First-principles data

formula & space group & case & method & electron effective mass m* [mₑ] \\
\hline
Gd$_{2}$CN$_{2}$O$_{2}$ & P$\bar{3}$m1, #164 & (0001)-plane biaxial strain: +1.5% & HSE06 & 0.71 \\